Formula & Symmetry & Case & Method & Result \\
\hline
SrMgZnGa₂ & I4̄m2, #119 & (100) face, 8.7 Å thick layer & LDA & density of states within about 0.2 eV of the Fermi energy 0.511 states/eV per atom \\
zircon-type PrCrO₄ & - & (110) face, 10.2 Å thick layer & PBEsol & density of states within about 0.2 eV of the Fermi energy 1.235 states/eV per atom; near-EF spin polarization 99.99 %; maximum local spin moment 1.824 μ_B \\
Rh4Zn3Sb & I4/mmm & - & LDA & density of states within about 0.2 eV of the Fermi energy 0.221 states/eV per atom \\
Ta₅W₄Pt & P4/mmm, #123 & (101) face, 12.7 Å thick layer & r2SCAN & density of states within about 0.2 eV of the Fermi energy 0.724 states/eV per atom \\